First-principles data

Sc6Ni2Pd5Al16 (I4/mmm) | r2SCAN | crystal density: 4.82 g/cm³ | decomposition energy (negative if stable): 9 meV atom⁻¹ | cohesive energy: 4.57 eV atom⁻¹ | DOS at EF: 0.50 per eV per atom
Mo2O26W4Y5 (P1, triclinic) | r2SCAN+U | crystal density: 5.49 g/cm³ | decomposition energy (negative if stable): 64 meV atom⁻¹
CaHg2O2 (C2/m, monoclinic) | r2SCAN | crystal density: 8.34 g/cm³ | cohesive energy: 3.25 eV atom⁻¹
Ni5Te2Ti (I4/mmm, tetragonal) | r2SCAN | crystal density: 7.43 g/cm³ | decomposition energy (negative if stable): -5 meV atom⁻¹ | cohesive energy: 4.40 eV atom⁻¹ | DOS at EF: 0.37 per eV per atom
Sn7Nb4O24 (C2/m) | r2SCAN | crystal density: 6.12 g/cm³ | cohesive energy: 5.57 eV atom⁻¹
Nb5OsRe2 (I4/mmm, tetragonal) | r2SCAN | crystal density: 12.92 g/cm³ | decomposition energy (negative if stable): 17 meV atom⁻¹ | cohesive energy: 7.24 eV atom⁻¹ | DOS at EF: 0.56 per eV per atom
Hf3Zr2TiC4N2 (P21/m) | PBEsol | crystal density: 9.91 g/cm³ | decomposition energy (negative if stable): 38 meV atom⁻¹ | DOS at EF: 0.23 per eV per atom
LuScC (F-43m) | r2SCAN | crystal density: 6.71 g/cm³ | decomposition energy (negative if stable): 15 meV atom⁻¹ | cohesive energy: 5.84 eV atom⁻¹ | DOS at EF: 0.59 per eV per atom
Pt2ScY2 (R-3, rhombohedral) | r2SCAN | crystal density: 8.85 g/cm³ | decomposition energy (negative if stable): 31 meV atom⁻¹ | cohesive energy: 5.87 eV atom⁻¹ | DOS at EF: 0.96 per eV per atom
GaH4O8PSr2 (I-4, tetragonal) | r2SCAN | crystal density: 3.74 g/cm³ | cohesive energy: 4.83 eV atom⁻¹
S5Sc3Tl (P21/m, monoclinic) | r2SCAN+rVV10 | crystal density: 4.05 g/cm³ | decomposition energy (negative if stable): 5 meV atom⁻¹ | cohesive energy: 5.32 eV atom⁻¹
YV31C31H (C2/m, monoclinic) | r2SCAN | crystal density: 5.82 g/cm³ | cohesive energy: 6.56 eV atom⁻¹ | DOS at EF: 0.51 per eV per atom
O8Pt3Zn2 (P4332, cubic) | r2SCAN | crystal density: 9.18 g/cm³ | decomposition energy (negative if stable): 79 meV atom⁻¹ | cohesive energy: 4.13 eV atom⁻¹
N8RbSr3 (P4/nmm, tetragonal) | r2SCAN+rVV10 | crystal density: 3.92 g/cm³ | decomposition energy (negative if stable): 42 meV atom⁻¹ | cohesive energy: 4.32 eV atom⁻¹ | DOS at EF: 0.27 per eV per atom
MoW2Zn (P4/nmm, tetragonal) | r2SCAN | crystal density: 14.16 g/cm³ | decomposition energy (negative if stable): 152 meV atom⁻¹ | cohesive energy: 5.64 eV atom⁻¹ | DOS at EF: 0.68 per eV per atom
K2C2O4·H2O (C2/c, monoclinic) | r2SCAN+rVV10 | crystal density: 2.27 g/cm³ | decomposition energy (negative if stable): 47 meV atom⁻¹ | cohesive energy: 4.84 eV atom⁻¹